DFT results

At the HSE06+D3 level, GaInSTe [P1] shows a highest phonon frequency at q = 0 for the cell used in the calculation of 308.7 1/cm.
At the PET-OMAD-S+D3(BJ) (machine-learned potential) level, ScBrCl2 [P1] shows a highest phonon frequency at q = 0 for the cell used in the calculation of 344.9 1/cm and an alloy formation enthalpy from the R-3 parent compounds ScBr3 and ScCl3 of 2.767 meV atom⁻¹.
At the r²SCAN level, intermetallic NbAgNi4 [F-43m] shows a highest phonon frequency at q = 0 for the cell used in the calculation of 400.0 1/cm, a Poisson's ratio from the Hill-averaged bulk and shear moduli of 0.300, an aggregate compressional wave velocity V_P of 5.986 km s⁻¹, a shear sound speed (polycrystalline) of 3.201 km s⁻¹ and a Debye temperature from elastic constants of 459.6 K.
According to SevenNet-l3i5 (machine-learned potential), intermetallic NbCo5 [Cmmm] has a highest phonon frequency at q = 0 for the cell used in the calculation of 260.9 1/cm.